Relaxed structures from a DFT study of these cases:
- hydridodimethylaluminium adsorbed on a full inhibitor layer of butanethiol (bound by BuSH → C4H9S* + ½ H2; 6.1 per nm²) on bare Cu(111)
- the reaction [C4H9S]* + AlHMe2 → Me* + [C4H9S]AlHMe (AlHMe2 = hydridodimethylaluminium) at a full inhibitor layer of butanethiol (bound by BuSH → C4H9S* + ½ H2; 6.1 per nm²) on bare Cu(111)
- the reaction AlHMe2 → AlHMe* + Me* (AlHMe2 = hydridodimethylaluminium) at a full inhibitor layer of butanethiol (bound by BuSH → C4H9S* + ½ H2; 6.1 per nm²) on bare Cu(111)
- the reaction AlHMe2 → AlMe2* + H* (AlHMe2 = hydridodimethylaluminium) at a full inhibitor layer of butanethiol (bound by BuSH → C4H9S* + ½ H2; 6.1 per nm²) on bare Cu(111)
- hydridodimethylaluminium adsorbed on a full inhibitor layer of butanethiol (bound by BuSH → C4H9S* + ½ H2; 6.1 per nm²), less one molecule per cell, on bare Cu(111)
- the reaction AlHMe2 → AlMe2* + H* (AlHMe2 = hydridodimethylaluminium) at a full inhibitor layer of butanethiol (bound by BuSH → C4H9S* + ½ H2; 6.1 per nm²), less one molecule per cell, on bare Cu(111)

They can include metastable forms and reference structures, such as a clean host or a free molecule. Learned potentials proposed many of the starting structures, and made any amorphous part.

A slab (AlC38Cu108H88S9), relaxed in r2SCAN+rVV10 with the first 54 atoms held:
244
Lattice="13.0813 0 0 -6.5407 11.3288 0 0 0 30" pbc="T T F"
Cu 2.907 0 6
Cu 7.267 0 6
Cu 11.628 0 6
Cu 0.727 1.259 6
Cu 5.087 1.259 6
Cu 9.448 1.259 6
Cu -1.454 2.518 6
Cu 2.907 2.518 6
Cu 7.267 2.518 6
Cu 0.727 3.776 6
Cu 5.087 3.776 6
Cu 9.448 3.776 6
Cu -1.454 5.035 6
Cu 2.907 5.035 6
Cu 7.267 5.035 6
Cu -3.634 6.294 6
Cu 0.727 6.294 6
Cu 5.087 6.294 6
Cu -1.454 7.553 6
Cu 2.907 7.553 6
Cu 7.267 7.553 6
Cu -3.634 8.811 6
Cu 0.727 8.811 6
Cu 5.087 8.811 6
Cu -5.814 10.07 6
Cu -1.453 10.07 6
Cu 2.907 10.07 6
Cu 1.454 0 8.056
Cu 5.814 0 8.056
Cu 10.174 0 8.056
Cu -0.727 1.259 8.056
Cu 3.634 1.259 8.056
Cu 7.994 1.259 8.056
Cu 1.454 2.518 8.056
Cu 5.814 2.518 8.056
Cu 10.174 2.518 8.056
Cu -0.727 3.776 8.056
Cu 3.634 3.776 8.056
Cu 7.994 3.776 8.056
Cu -2.907 5.035 8.056
Cu 1.454 5.035 8.056
Cu 5.814 5.035 8.056
Cu -0.727 6.294 8.056
Cu 3.634 6.294 8.056
Cu 7.994 6.294 8.056
Cu -2.907 7.553 8.056
Cu 1.454 7.553 8.056
Cu 5.814 7.553 8.056
Cu -5.087 8.811 8.056
Cu -0.727 8.811 8.056
Cu 3.634 8.811 8.056
Cu -2.907 10.07 8.056
Cu 1.454 10.07 8.056
Cu 5.814 10.07 8.056
Cu 2.166 1.248 10.132
Cu 6.526 1.249 10.136
Cu 10.887 1.249 10.133
Cu -0.004 2.516 10.092
Cu 4.356 2.515 10.093
Cu 8.716 2.515 10.094
Cu 2.178 3.757 10.094
Cu 6.539 3.756 10.095
Cu 10.899 3.757 10.094
Cu -0.015 5.026 10.134
Cu 4.347 5.025 10.132
Cu 8.706 5.025 10.133
Cu -2.184 6.293 10.093
Cu 2.176 6.292 10.093
Cu 6.537 6.292 10.094
Cu -0.002 7.533 10.095
Cu 4.359 7.532 10.094
Cu 8.719 7.534 10.094
Cu -2.193 8.802 10.133
Cu 2.166 8.801 10.132
Cu 6.526 8.801 10.133
Cu -4.364 10.068 10.092
Cu -0.004 10.069 10.094
Cu 4.356 10.068 10.092
Cu -2.182 11.309 10.096
Cu 2.178 11.31 10.096
Cu 6.539 11.309 10.093
Cu 0.73 1.252 12.144
Cu 5.091 1.252 12.149
Cu 9.455 1.252 12.147
Cu -1.444 2.559 12.145
Cu 2.913 2.557 12.144
Cu 7.275 2.556 12.149
Cu 0.734 3.722 12.145
Cu 5.095 3.72 12.144
Cu 9.455 3.721 12.144
Cu -1.449 5.029 12.147
Cu 2.915 5.028 12.145
Cu 7.272 5.028 12.148
Cu -3.626 6.335 12.145
Cu 0.735 6.333 12.149
Cu 5.096 6.333 12.147
Cu -1.445 7.499 12.146
Cu 2.915 7.497 12.143
Cu 7.275 7.498 12.145
Cu -3.626 8.805 12.144
Cu 0.734 8.805 12.146
Cu 5.092 8.804 12.146
Cu -5.806 10.109 12.145
Cu -1.445 10.11 12.148
Cu 2.915 10.11 12.146
Cu -3.627 11.274 12.145
Cu 0.734 11.275 12.148
Cu 5.096 11.272 12.142
S 3.566 1.248 13.917
S 7.941 1.248 13.918
S 12.28 1.245 13.913
S 1.4 5.021 13.916
S 5.749 5.024 13.917
S 10.108 5.027 13.914
S -0.779 8.803 13.918
S 3.567 8.8 13.917
S 7.941 8.801 13.914
H 0.984 0.333 15.246
H 1.012 2.103 15.242
H -1.169 4.148 15.246
H -3.349 7.899 15.246
H 5.378 7.914 15.235
H -3.335 9.669 15.249
H 5.366 9.685 15.248
H 5.352 0.342 15.255
H 9.713 0.34 15.271
C 0.365 1.228 15.348
H 5.365 2.113 15.264
H 9.739 2.111 15.265
H 3.19 4.126 15.255
H 7.551 4.149 15.254
H -1.183 5.918 15.252
H 3.188 5.896 15.269
H 7.536 5.919 15.256
H 1.013 7.91 15.256
C 4.739 8.795 15.35
H 1.018 9.681 15.257
C 4.725 1.231 15.361
C 9.092 1.235 15.368
C -1.81 5.028 15.353
C 2.555 5.009 15.362
C 6.91 5.028 15.358
C -3.975 8.788 15.352
C 0.382 8.797 15.361
C -0.419 1.247 16.646
H 3.266 0.361 16.671
H 7.623 0.389 16.685
H 11.989 0.382 16.682
C 3.932 1.232 16.654
C 8.299 1.252 16.661
H -1.065 2.133 16.669
H 3.278 2.112 16.675
H 7.653 2.139 16.678
H 1.103 4.123 16.671
H 5.477 4.135 16.683
H 9.84 4.131 16.677
C -2.595 5.017 16.65
C 1.763 4.999 16.656
C 6.124 5.02 16.655
H -3.27 5.881 16.674
H 1.102 5.873 16.685
H 5.45 5.885 16.678
H -1.064 7.925 16.685
H 3.309 7.899 16.675
H 7.657 7.922 16.677
C -4.758 8.793 16.651
C -0.401 8.798 16.659
C 3.963 8.779 16.652
H 3.296 9.648 16.691
H -5.415 9.671 16.675
H -1.059 9.675 16.686
H 1.177 2.096 17.815
H -1.019 4.175 17.85
H -1.052 5.92 17.849
H 5.542 7.911 17.83
H -3.187 9.655 17.843
H 1.118 0.35 17.861
H 5.475 0.347 17.868
H 9.823 0.351 17.889
C 0.489 1.246 17.87
C 4.819 1.225 17.896
C 9.185 1.243 17.903
H 5.486 2.094 17.871
H 9.869 2.099 17.866
H 3.319 4.118 17.857
H 7.697 4.177 17.859
C -1.698 5.035 17.883
C 2.656 4.991 17.893
C 7.02 5.038 17.89
H 3.317 5.864 17.869
H 7.666 5.923 17.856
H -3.21 7.909 17.859
H 1.161 7.923 17.854
C -3.86 8.792 17.884
C 0.499 8.796 17.891
C 4.867 8.773 17.882
H 1.16 9.67 17.859
H 5.516 9.657 17.858
C 4.017 1.227 19.192
C -0.288 1.316 19.18
C 8.382 1.279 19.198
H -0.908 2.215 19.227
H 7.76 2.177 19.249
C -2.484 5.023 19.187
C 1.862 4.984 19.194
C 6.23 5.026 19.192
H 3.453 7.85 19.244
C 4.085 8.741 19.188
C -4.65 8.815 19.186
C -0.286 8.793 19.196
H -5.289 9.702 19.241
H 3.367 0.35 19.256
H 7.715 0.415 19.269
H 12.129 0.447 19.279
H 3.38 2.113 19.259
H 1.216 4.103 19.257
H 5.6 4.135 19.262
H 9.973 4.127 19.264
H -3.15 5.888 19.254
H 1.219 5.865 19.268
H 5.572 5.897 19.262
H -0.928 7.91 19.268
H 7.78 7.941 19.27
H 3.433 9.613 19.283
H -0.932 9.672 19.27
H 0.414 1.341 20.023
H 4.672 1.22 20.066
H 9.033 1.265 20.074
H -1.821 5.043 20.055
H 2.522 4.977 20.064
H 6.892 5.036 20.061
H 4.749 8.736 20.055
H -3.989 8.826 20.055
H 0.38 8.795 20.062
H 4.179 11.179 21.46
H 11.038 3.048 21.661
H -5.803 10.196 21.657
Al 12.007 0.674 21.912
H -0.333 3.138 22.099
C -1.262 2.585 22.269
H 1.443 0.295 22.425
C -5.997 11.005 22.367
H -1.54 2.755 23.315
H 6.963 10.526 23.347

A slab (AlC38Cu108H88S9), relaxed in r2SCAN+rVV10 with the first 54 atoms held:
244
Lattice="13.0813 0 0 -6.5407 11.3288 0 0 0 30" pbc="T T F"
Cu 2.907 0 6
Cu 7.267 0 6
Cu 11.628 0 6
Cu 0.727 1.259 6
Cu 5.087 1.259 6
Cu 9.448 1.259 6
Cu -1.454 2.518 6
Cu 2.907 2.518 6
Cu 7.267 2.518 6
Cu 0.727 3.776 6
Cu 5.087 3.776 6
Cu 9.448 3.776 6
Cu -1.454 5.035 6
Cu 2.907 5.035 6
Cu 7.267 5.035 6
Cu -3.634 6.294 6
Cu 0.727 6.294 6
Cu 5.087 6.294 6
Cu -1.454 7.553 6
Cu 2.907 7.553 6
Cu 7.267 7.553 6
Cu -3.634 8.811 6
Cu 0.727 8.811 6
Cu 5.087 8.811 6
Cu -5.814 10.07 6
Cu -1.453 10.07 6
Cu 2.907 10.07 6
Cu 1.454 0 8.056
Cu 5.814 0 8.056
Cu 10.174 0 8.056
Cu -0.727 1.259 8.056
Cu 3.634 1.259 8.056
Cu 7.994 1.259 8.056
Cu 1.454 2.518 8.056
Cu 5.814 2.518 8.056
Cu 10.174 2.518 8.056
Cu -0.727 3.776 8.056
Cu 3.634 3.776 8.056
Cu 7.994 3.776 8.056
Cu -2.907 5.035 8.056
Cu 1.454 5.035 8.056
Cu 5.814 5.035 8.056
Cu -0.727 6.294 8.056
Cu 3.634 6.294 8.056
Cu 7.994 6.294 8.056
Cu -2.907 7.553 8.056
Cu 1.454 7.553 8.056
Cu 5.814 7.553 8.056
Cu -5.087 8.811 8.056
Cu -0.727 8.811 8.056
Cu 3.634 8.811 8.056
Cu -2.907 10.07 8.056
Cu 1.454 10.07 8.056
Cu 5.814 10.07 8.056
Cu 2.167 1.249 10.13
Cu 6.528 1.249 10.131
Cu 10.887 1.249 10.13
Cu -0.002 2.517 10.089
Cu 4.358 2.517 10.091
Cu 8.719 2.516 10.091
Cu 2.18 3.758 10.092
Cu 6.54 3.757 10.093
Cu 10.9 3.758 10.091
Cu -0.013 5.026 10.13
Cu 4.348 5.025 10.131
Cu 8.707 5.026 10.131
Cu -2.183 6.293 10.09
Cu 2.178 6.293 10.09
Cu 6.538 6.293 10.091
Cu -0.001 7.534 10.092
Cu 4.36 7.533 10.092
Cu 8.72 7.534 10.092
Cu -2.193 8.803 10.131
Cu 2.167 8.802 10.131
Cu 6.527 8.802 10.13
Cu -4.362 10.069 10.091
Cu -0.002 10.07 10.092
Cu 4.358 10.068 10.09
Cu -2.181 11.31 10.092
Cu 2.179 11.31 10.093
Cu 6.54 11.31 10.09
Cu 0.731 1.252 12.139
Cu 5.095 1.253 12.143
Cu 9.455 1.252 12.144
Cu -1.443 2.558 12.14
Cu 2.915 2.556 12.143
Cu 7.278 2.557 12.144
Cu 0.736 3.722 12.14
Cu 5.096 3.721 12.141
Cu 9.457 3.721 12.139
Cu -1.448 5.029 12.142
Cu 2.913 5.028 12.143
Cu 7.274 5.028 12.144
Cu -3.624 6.335 12.142
Cu 0.736 6.335 12.141
Cu 5.096 6.334 12.143
Cu -1.444 7.499 12.14
Cu 2.916 7.497 12.14
Cu 7.277 7.498 12.14
Cu -3.628 8.806 12.143
Cu 0.733 8.806 12.144
Cu 5.094 8.804 12.143
Cu -5.804 10.111 12.141
Cu -1.445 10.111 12.143
Cu 2.916 10.11 12.143
Cu -3.625 11.276 12.141
Cu 0.736 11.276 12.143
Cu 5.097 11.273 12.137
S 12.277 1.248 13.908
S 3.58 1.25 13.913
S 7.938 1.251 13.916
S 1.389 5.026 13.91
S 5.75 5.028 13.911
S 10.104 5.03 13.909
S -0.792 8.806 13.912
S 3.571 8.804 13.91
S 7.927 8.805 13.911
H 0.994 0.358 15.24
H 1.018 2.129 15.212
H -1.169 4.175 15.249
H -1.194 5.946 15.242
H 3.191 5.9 15.247
H 7.54 5.925 15.247
H 5.383 7.951 15.249
H -3.362 9.702 15.246
H 0.997 9.71 15.246
H 5.372 0.363 15.256
H 9.722 0.353 15.26
C 0.374 1.254 15.333
H 5.376 2.134 15.253
H 9.74 2.124 15.251
H 3.173 4.13 15.255
H 7.542 4.153 15.261
C -1.814 5.052 15.35
H -3.357 7.931 15.254
H 1.006 7.939 15.259
H 5.34 9.722 15.259
C 4.741 1.25 15.357
C 9.099 1.246 15.36
C 2.549 5.022 15.354
C 6.908 5.039 15.357
C -3.993 8.815 15.353
C 0.369 8.822 15.356
C 4.728 8.82 15.356
C -0.399 1.289 16.638
C -2.598 5.046 16.648
H 3.29 0.382 16.679
H 7.641 0.398 16.689
H 12.014 0.422 16.693
C 3.953 1.255 16.654
C 8.318 1.26 16.66
H 3.297 2.133 16.674
H 7.675 2.148 16.69
H -1.048 2.173 16.651
H 1.081 4.175 16.67
H 5.459 4.174 16.683
H 9.839 4.159 16.681
C 1.761 5.036 16.65
C 6.121 5.048 16.653
H -3.272 5.91 16.671
H 1.119 5.925 16.677
H 5.463 5.925 16.674
H 3.305 7.898 16.671
H 7.644 7.942 16.68
H -1.078 7.951 16.681
C -4.778 8.818 16.651
C -0.418 8.827 16.653
C 3.94 8.792 16.651
H 3.254 9.647 16.68
H -5.44 9.692 16.675
H -1.079 9.702 16.674
H 1.208 2.161 17.774
H -1.013 4.21 17.84
H -1.051 5.955 17.84
H 5.531 7.965 17.841
H -3.21 9.69 17.842
H 9.857 0.348 17.859
H 1.151 0.416 17.857
H 5.507 0.381 17.861
C 9.221 1.24 17.891
C 0.521 1.311 17.853
C 4.847 1.255 17.891
H 5.509 2.128 17.86
H 9.905 2.097 17.851
H 3.298 4.123 17.85
H 7.682 4.179 17.856
C 2.657 5.011 17.885
C -1.694 5.068 17.878
C 7.02 5.052 17.887
H 3.338 5.869 17.855
H 7.681 5.926 17.85
H -3.222 7.943 17.856
H 1.146 7.961 17.853
C -3.878 8.822 17.883
C 0.481 8.832 17.886
C 4.834 8.809 17.888
H 1.139 9.707 17.851
H 5.46 9.71 17.87
C 4.054 1.256 19.192
C 8.439 1.265 19.198
C -0.244 1.411 19.168
H -0.874 2.303 19.199
C 1.868 5.027 19.188
C -2.474 5.052 19.186
C 6.232 5.056 19.19
H 3.429 7.851 19.236
C -4.663 8.838 19.188
C -0.305 8.831 19.191
C 4.043 8.756 19.188
H -5.304 9.723 19.25
H 3.409 0.375 19.263
H 7.763 0.408 19.267
H 12.184 0.538 19.3
H 3.411 2.139 19.261
H 7.829 2.17 19.275
H 1.2 4.163 19.256
H 5.587 4.176 19.263
H 9.984 4.155 19.262
H -3.138 5.917 19.259
H 1.246 5.924 19.262
H 5.59 5.939 19.261
H -0.946 7.948 19.265
H 7.77 7.961 19.271
H 3.371 9.614 19.279
H -0.952 9.71 19.262
H 0.47 1.472 19.999
H -1.806 5.069 20.05
H 9.105 1.231 20.064
H 4.715 1.256 20.062
H 2.53 5.007 20.056
H 6.896 5.056 20.058
H -3.998 8.848 20.055
H 0.361 8.835 20.056
H 4.701 8.764 20.059
H 4.426 11.13 21.524
H 11.053 3.024 21.621
H -5.55 10.296 21.814
Al 12.197 0.738 21.914
H 1.685 0.563 22.119
H -0.343 3.255 22.102
C -1.228 2.63 22.252
C -5.707 11.241 22.34
H -1.548 2.781 23.289
H -5.652 11.015 23.411

A slab (AlC38Cu108H88S9), relaxed in r2SCAN+rVV10 with the first 54 atoms held:
244
Lattice="13.0813 0 0 -6.5407 11.3288 0 0 0 30" pbc="T T F"
Cu 2.907 0 6
Cu 7.267 0 6
Cu 11.628 0 6
Cu 0.727 1.259 6
Cu 5.087 1.259 6
Cu 9.448 1.259 6
Cu -1.454 2.518 6
Cu 2.907 2.518 6
Cu 7.267 2.518 6
Cu 0.727 3.776 6
Cu 5.087 3.776 6
Cu 9.448 3.776 6
Cu -1.454 5.035 6
Cu 2.907 5.035 6
Cu 7.267 5.035 6
Cu -3.634 6.294 6
Cu 0.727 6.294 6
Cu 5.087 6.294 6
Cu -1.454 7.553 6
Cu 2.907 7.553 6
Cu 7.267 7.553 6
Cu -3.634 8.811 6
Cu 0.727 8.811 6
Cu 5.087 8.811 6
Cu -5.814 10.07 6
Cu -1.453 10.07 6
Cu 2.907 10.07 6
Cu 1.454 0 8.056
Cu 5.814 0 8.056
Cu 10.174 0 8.056
Cu -0.727 1.259 8.056
Cu 3.634 1.259 8.056
Cu 7.994 1.259 8.056
Cu 1.454 2.518 8.056
Cu 5.814 2.518 8.056
Cu 10.174 2.518 8.056
Cu -0.727 3.776 8.056
Cu 3.634 3.776 8.056
Cu 7.994 3.776 8.056
Cu -2.907 5.035 8.056
Cu 1.454 5.035 8.056
Cu 5.814 5.035 8.056
Cu -0.727 6.294 8.056
Cu 3.634 6.294 8.056
Cu 7.994 6.294 8.056
Cu -2.907 7.553 8.056
Cu 1.454 7.553 8.056
Cu 5.814 7.553 8.056
Cu -5.087 8.811 8.056
Cu -0.727 8.811 8.056
Cu 3.634 8.811 8.056
Cu -2.907 10.07 8.056
Cu 1.454 10.07 8.056
Cu 5.814 10.07 8.056
Cu 10.873 3.769 10.048
Cu 2.176 1.239 10.147
Cu 6.537 1.248 10.117
Cu 10.897 1.243 10.112
Cu 0.019 2.502 10.1
Cu 4.358 2.516 10.097
Cu 8.732 2.525 10.107
Cu 2.187 3.755 10.12
Cu 6.528 3.763 10.112
Cu -0.01 5.017 10.073
Cu 4.346 5.031 10.099
Cu 8.702 5.007 10.101
Cu -2.2 6.286 10.11
Cu 2.178 6.301 10.119
Cu 6.512 6.292 10.105
Cu -0.003 7.531 10.095
Cu 4.355 7.536 10.122
Cu 8.707 7.531 10.087
Cu -2.193 8.806 10.124
Cu 2.162 8.803 10.131
Cu 6.524 8.812 10.137
Cu -4.365 10.059 10.106
Cu -0.002 10.064 10.107
Cu 4.365 10.069 10.109
Cu -6.53 11.314 10.132
Cu -2.179 11.308 10.094
Cu 2.176 11.323 10.083
Cu 5.117 1.26 12.117
Cu 9.46 1.264 12.141
Cu -1.435 2.556 12.061
Cu 7.279 2.579 12.128
Cu -1.459 5.006 12.088
Cu 2.889 5.029 12.119
Cu 7.226 5.057 12.129
Cu 0.729 6.261 12.126
Cu 9.42 6.262 12.143
Cu -1.482 7.458 12.132
Cu 7.22 7.501 12.122
Cu -3.621 8.753 12.144
Cu 2.889 10.116 12.1
Cu -3.641 11.247 12.141
Cu 0.727 11.258 12.138
Cu 11.625 0.008 12.163
Cu 0.741 1.268 12.22
Cu 2.906 2.545 12.194
Cu 5.1 3.746 12.161
Cu 0.76 3.771 12.163
Cu 5.062 6.292 12.213
Cu 2.869 7.52 12.191
Cu 0.7 8.774 12.168
Cu 5.085 8.815 12.174
Cu -5.816 10.089 12.187
Cu -1.465 10.109 12.154
Cu 9.51 3.759 12.252
H -1.974 3.699 13.099
S 3.711 1.141 13.893
S 7.952 1.193 13.868
S -5.043 8.808 13.92
S 3.614 8.787 13.931
S -0.843 8.858 13.914
S 4.609 4.925 14.011
S 8.652 5.011 13.96
S 12.409 0.954 14.116
S 0.321 5.377 14.165
Al -0.163 3.16 14.851
H 2.398 3.181 15.134
H -2.4 5.658 15.083
H -3.587 6.963 15.065
H 5.525 0.327 15.225
H 1.887 6.835 15.233
H 6.098 10.221 15.177
H 9.888 1.427 15.26
H 5.446 2.09 15.252
H 6.492 4.138 15.31
C 9.63 5.902 15.252
H 0.616 10.22 15.254
C 8.953 0.894 15.398
C 4.858 1.177 15.365
H 10.423 3.445 15.386
H 6.294 5.882 15.438
H 4.214 7.009 15.389
H 5.471 8.25 15.379
H 0.987 8.507 15.424
H -3.115 8.851 15.369
C 0.176 9.234 15.413
C -4.104 9.304 15.44
H -3.961 10.383 15.365
H 2.626 11.15 15.412
C 5.759 4.93 15.468
H 2.336 5.154 15.468
C 1.503 5.852 15.508
C 4.393 8.082 15.452
C 6.384 11.209 15.534
H -5.613 11.255 15.556
C 1.556 2.811 15.72
H 1.703 1.74 15.82
C -1.753 3.326 15.981
H 7.906 2.409 16.5
H 11.215 2.406 16.549
C 8.188 1.356 16.626
C 9.157 5.491 16.636
H 7.186 9.188 16.619
H 3.832 9.779 16.643
H 3.496 0.229 16.723
H 7.254 0.795 16.69
C 4.11 1.133 16.684
H 3.414 1.967 16.726
H 1.621 3.239 16.725
H -1.709 4.14 16.701
H 9.126 4.401 16.7
H 8.195 7.782 16.725
H -1.236 8.231 16.682
C 3.79 8.689 16.703
C -4.855 8.872 16.687
C -0.658 9.164 16.679
H -1.395 9.972 16.68
H 11.29 0.439 16.836
H 4.511 3.774 16.786
C 5 4.753 16.769
H 4.194 5.488 16.828
C 0.785 5.822 16.848
H 8.13 5.828 16.784
H 2.728 8.433 16.754
C 12.335 0.138 16.921
H 0.146 4.938 16.887
H 0.108 6.677 16.922
H 5.769 10.489 17.416
H -0.088 2.111 17.537
H -1.988 5.886 17.504
H 1.068 0.848 17.842
C -3.041 6.025 17.763
C -0.001 1.078 17.867
C 4.981 1.195 17.932
C 8.982 1.189 17.921
H 9.869 1.824 17.868
H 5.605 2.092 17.899
H 6.739 4.193 17.909
H -3.178 7.103 17.866
H 0.916 8.406 17.924
H 5.563 8.428 17.892
C 0.197 9.228 17.943
H 0.797 10.146 17.939
H 9.343 0.157 17.993
H 5.672 0.351 17.962
H 2.381 4.913 17.955
C 5.914 4.909 17.983
H 6.377 5.902 17.951
C 4.491 8.221 17.974
H -3.183 9.204 18.007
C -4.254 9.421 17.977
H -4.34 10.51 17.97
C 1.702 5.765 18.063
H 2.335 6.655 18.11
H 4.412 7.136 18.052
H 9.983 4.262 19.015
H 7.788 2.548 19.127
C 9.749 5.329 19.086
C 4.13 1.2 19.197
C 8.201 1.537 19.183
H 3.394 2.008 19.171
H -1.234 8.236 19.235
C -4.928 8.875 19.228
C 3.932 8.865 19.235
C -0.622 9.143 19.225
H 4.032 9.953 19.201
H 3.576 0.265 19.304
H 7.371 0.848 19.348
C -0.513 0.961 19.297
H 0.305 4.709 19.335
C 5.197 4.736 19.315
H 8.192 7.783 19.255
H 7.102 9.168 19.269
H -1.299 9.993 19.327
H 11.507 1.212 19.36
H 4.734 3.752 19.391
H 8.692 5.413 19.354
H 4.407 5.48 19.442
C 0.911 5.619 19.357
H 2.87 8.637 19.356
H 0.232 6.462 19.502
H 6.149 11.274 19.683
H -2.744 5.749 19.906
H 0.027 1.635 19.965
H 4.741 1.33 20.093
H 8.848 1.494 20.063
H 4.452 8.511 20.128
H 0.022 9.123 20.107
H -4.446 9.248 20.135
H 5.89 4.843 20.153
H 1.568 5.564 20.227
